First-principles data

Calculations on a C atom (in CHF2; bonded to H and 2 F, and to Si of the surface) of reacted CF2 (turned into CHF2 (with H from the slab, on Si)) on H/Si(111) (1 ML, one H on each top Si) (coverage 0.87 per nm²) with r2SCAN ΔSCF on r2SCAN+rVV10 geometries (remark: other products may be lower) yield a C 1s core ionization energy (relative to the vacuum level of the surface with no adsorbate, calibrated using one experimental peak) of 293.06 eV. Calculations on the gas-phase dissociative electron attachment e⁻ + Rh(O2CH)3 → Rh(O2CH)2⁻ + O2CH with B2GP-PLYP-D3(BJ)//ωB97X-D3(BJ) (remark: not checked against measurements) yield a thermodynamic energy threshold E_thr at 0 K of 1.10 eV. Calculations on O adatom on the Mo(110) surface with an initial C6H6 areal density of 1.7 nm⁻² (1.75 nm² cell) with r2SCAN+rVV10//rev-vdW-DF2 (remark: the same calculation in rev-vdW-DF2 missed its lab check on clean surfaces) yield a formation energy relative to H2O(g) and H2(g) of -1.97 eV. Calculations on the reaction Hf-O + CH3OH → Hf-OCH3 + H-O of one molecule with one Hf-O bond in amorphous HfO2 (at one 2.4 Å bond picked for a low transition state, with the attacked Hf bonded to 6 O, and the leaving O to 4 Hf at angles of 88°, 122° and 132° to the bond) with transition-state theory on r2SCAN+rVV10 (remark: not checked against measurements; a learned potential made the glass; other bonds change too; the attacked bond doesn't fully break; no tunnelling or back reaction) yield a base-10 logarithm of the ZPE-inclusive rate prefactor in s⁻¹ at 25 °C of 14.4, a base-10 logarithm of the ZPE-inclusive rate prefactor in s⁻¹ at 400 °C of 13.6 and a base-10 logarithm of the ZPE-inclusive rate prefactor in s⁻¹ at 900 °C of 13.4. Calculations on a Zn atom (bonded to 5 O; 3.88 Å from the defect) at interstitial H (charge -1; as H on metal; nearest metals Zn at 1.7 Å, Zn at 1.7 Å, Zn at 1.8 Å, In at 2.9 Å and Zn at 3.3 Å) in amorphous In-Ga-Zn oxide (In:Ga:Zn = 5:1:6) with r2SCAN meta-GGA (remark: such values missed their lab check; a learned potential made the glass; usually not the lowest form at this charge; includes a lasting rearrangement of the glass) yield a zinc-67 quadrupolar coupling C_Q of 22.2 MHz and an electric-field-gradient (EFG) asymmetry η of 0.59. With DFT-LDA, we obtain for Zn-Ge co-doped wurtzite AlN with 8.33% Zn and 8.33% Ge on the cation sites (stress-free, one quasi-random Al40Zn4Ge4N48 cell) (remark: not checked against measurements) an a-axis lattice constant of 3.099 Å and a lattice parameter c of 4.984 Å. With HSE06 hybrid DFT, we obtain for Ti on Mg's site in MgO in Fm-3m (in its lowest form at each charge) (remark: the supercell may bias an open shell's anisotropy; not checked against measurements) an ε(+2/+1) − E_VBM at ΔV/V = -1.5% (hydrostatic) of 3.062 eV, an ε(+2/+1) − E_VBM at ΔV/V = +1.5% (hydrostatic) of 3.088 eV, a charge transition level ε(+2/+1) relative to the VBM at -2% biaxial strain in the (001) plane, most favorable defect orientation of 2.998 eV, a charge transition level ε(+2/+1) relative to the VBM at +2% biaxial strain in the (001) plane, most favorable defect orientation of 3.049 eV, a thermodynamic transition level (+2/+1) relative to the valence band maximum, uniaxial stress along [110] giving -1% strain, energetically preferred orientation of 3.032 eV and a thermodynamic transition level (+2/+1) relative to the valence band maximum, uniaxial stress along [110] giving +1% strain, energetically preferred orientation of 3.026 eV. Calculations on a Zn atom (neighbours O at 1.93, 1.98, 2.00 and 2.02 Å; nearest metal In at 2.99 Å; 2.81 Å from the defect) at interstitial H (charge +1; as a hydroxyl; nearest metals Zn at 2.6 Å, In at 2.6 Å, In at 2.8 Å, Zn at 2.8 Å and Ga at 3.0 Å) in amorphous In-Ga-Zn oxide (In:Ga:Zn = 1:1:2) with LAK ΔSCF on r2SCAN geometries (remark: not checked against measurements; a learned potential made the glass; without the cell's charged background, about 0.2 eV higher per unit of positive charge) yield a Zn 2p BE shift vs. mean Zn BE of the defect-free film of 0.13 eV. Calculations on the fluorine–vacancy complex (F_C–Va_Si) in 4H-carborundum (4H polytype, charge +2, spin 3/2, on the hexagonal site of Si and the quasi-cubic site of C, about Cs symmetry, nucleus: F with 2 Si at 1.89 to 1.90 Å, part of the defect, 3.29 Å from the atom with the most spin) with PBEsol on HSE06 geometries (remark: a state with opposed spins is lower; not HSE06's ground state; in a test radical the isotropic part was over 25% off the all-electron value) yield an isotropic part of the fluorine-19 hyperfine coupling of 1.91 MHz and an axial component b of the fluorine-19 hyperfine interaction (A∥ = a_iso + 2b) of 4.44 MHz. With r2SCAN-D4/SMD//B3LYP-D4 with no outer waters and a literature proton hydration energy, we obtain for the solution-phase equilibrium [NbOF3(OH)(H2O)]⁻ ⇄ [NbOF3(OH)2]²⁻ + H⁺ (solvent: water) (remark: the same calculation in ωB97M-V/SMD missed its lab check; the method's mean absolute error on like measurements is 4.0 log units) a pK_a at 25 °C of 12.2. Calculations on a Ga atom (bonded to 4 O at 1.81 to 1.86 Å) in amorphous InGaZnO4 of low density (5.24 g/cm³) (defect-free, quenched sample 4) with r2SCAN with semicore states (remark: such values missed their lab check; a learned potential made the glass) yield a nuclear quadrupole coupling constant C_Q of ⁷¹Ga of 17.4 MHz. Calculations on the initial intermediate in aqueous-phase Si–N bond breaking by H3PO4 in the Si(CH3)2(NH2)–NHSiH3 cluster model of SiCN (3 further explicit waters, etchant at 1 mol/L, associative path; at this point: adduct) with B3LYP-D4/C-PCM yield a silicon–nitrogen separation along the bond to the leaving group of 1.766 Å, a Si–O bond distance (new bond) of 1.859 Å and an angle of the new bond relative to the bond to the leaving group of 86 deg. Calculations on an In atom (bonded to 5 O and 1 H; to 6 O without the defect; 2.18 Å from the defect) at an O vacancy holding two H (charge 0; as two H on metals; the missing O was bonded to 2 In and 2 Ga; nearest metals Ga at 1.7 Å, Ga at 2.2 Å, In at 2.4 Å, In at 2.4 Å and Zn at 3.6 Å) in amorphous indium gallium zinc oxide with an atomic ratio of In:Ga:Zn = 4:2:3 with r2SCAN meta-GGA (remark: such values missed their lab check, which had only other elements; a learned potential made the glass; the sign means little, as η is near 1) yield a ¹¹⁵In C_Q of 135 MHz and an electric-field-gradient (EFG) asymmetry η of 0.98. Calculations on the reaction HCl* → Cl* + H* on Co/Si-terminated CoSi(100) precovered with 8.5 Cl per nm² (1.17 nm² cell) with harmonic transition-state theory on r2SCAN+rVV10//rev-vdW-DF2 (remark: the same calculation in rev-vdW-DF2 missed its lab check on clean surfaces' barriers; the surface itself rearranges; the layer rearranges into a higher form than its reference, and a lower one may exist; the slab's lower magnetic state isn't used) yield a log10 of the reverse rate constant in s⁻¹ at 300 °C, per site at unit coverages of 9.8. With PBE0-D3(BJ)//ωB97X-D3(BJ), we obtain for gaseous LaCl3(PH3) (name: trichloro(phosphine)lanthanum) (remark: not checked against measurements) a vertical ionization energy of 10.21 eV, an IP_ad of 9.05 eV, a vertical electron affinity EA_v of 0.57 eV, an EA_adiab of 1.06 eV and an anion vertical detachment energy of 1.40 eV. Calculations on the gas-phase dissociative ionization e⁻ + CHClBrI → CHClBr⁺ + I + 2 e⁻ with r2SCAN-D4//ωB97X-D3(BJ) yield a thermodynamic energy threshold E_thr at 0 K of 9.94 eV.